First-principles data

With GLLB-SC, we obtain for SrCaMgPAs [Cmc2$_{1}$, no. 36] (biaxial ε$_{∥}$ = +2.4%, (100) plane) a hole effective mass m$_{h}$* harmonically averaged over directions of 0.523 m₀.

With PBEsol, we obtain for Cd$_{8}$SSe$_{7}$ [P3m1, no. 156] a formation energy of -0.56 eV per atom.

With PET-OMat-S (machine-learned potential), we obtain for FePd$_{2}$Au [R-3m, no. 166] a bulk modulus B of 149 GPa.

With r2SCAN+SOC, we obtain for MnS6F2 [C2/m] (-2.4% biaxial strain in the (010) plane) a magnetic moment per atom of 0.56 μB per atom.